Calculated properties

With HSEsol, we obtain for B on Si's site next to interstitial K in alpha-quartz SiO2 (P3221) (in its lowest form at each charge) (remark: the supercell may bias an open shell's anisotropy; not checked against measurements) a linear strain dependence of the formation energy under in-plane biaxial tension on (001), defect charge +1, Fermi level pinned at the valence band edge of -128 meV/%, a rate of change of the formation energy with uniaxial-stress tensile strain along [100], q = +1, Fermi energy at the valence band edge, lowest value over orientations of -106 meV/% and a maximum strain derivative of the defect formation energy over orientations, uniaxial tension along [100], charge state +1, Fermi level at the VBM of 12 meV/%.